niobium vanadium sulfide (NbVS4) (space group Pbcm)
functional: r2SCAN+rVV10
density: 4.03 g/cm³
cohesive energy: 5.14 eV atom⁻¹